First-principles data

compound, symmetry, theory, remark, E_form [eV per atom]
GaAlN2, "Ima2, no. 46", PBEsol, doubtful: it includes the strain energy of another functional's geometry, -1.2
Zr2GeSiO8, "I-4, no. 82", PBEsol, -, -2.9
ZrIr4Ga, "F-43m, no. 216", LDA, -, -0.3
Co3NiSi4, "R3, no. 146", r2SCAN, doubtful: it includes the strain energy of another functional's geometry, -0.5
TiRh2CuAl8, "Cmmm, no. 65", PBE, -, -0.4
InGaPSb, "R3m, no. 160", PBE, -, -0.2
BaAu4P2, "R-3m, no. 166", r2SCAN, doubtful: it includes the strain energy of another functional's geometry, -0.3
Si2SSe3, C2, SCAN, doubtful: it includes the strain energy of another functional's geometry, -0.5
WMo2VSe8, P-6m2, PBEsol, doubtful: it includes the strain energy of another functional's geometry, -0.7
TiTaNi2Si4, "P2/m, no. 10", r2SCAN, doubtful: it includes the strain energy of another functional's geometry, -0.4
RuCo, "Pm-3m, no. 221", PBE, doubtful: it includes the strain energy of another functional's geometry, 0.3
Mg2HfTiO6, "Pmm2, no. 25", PBE, -, -2.8
KBiNb2O6, "Pmm2, no. 25", PBE, -, -2.1
PbZnSe2, "P3m1, no. 156", optB88-vdW, -, -0.5
SiGe, I-4m2, r2SCAN+rVV10, doubtful: it includes the strain energy of another functional's geometry, 0.0
CdZrO3, Pm-3m, PBE, doubtful: it includes the strain energy of another functional's geometry, -2.1